MnCoNiCd (space group F-43m)
functional: DFT (PBEsol)
E_form: 0.2 eV/atom

Mg2Cd2HgSeTe4 (space group Cm)
functional: DFT-LDA
remark: doubtful: it includes the strain energy of another functional's geometry
E_form: -0.5 eV/atom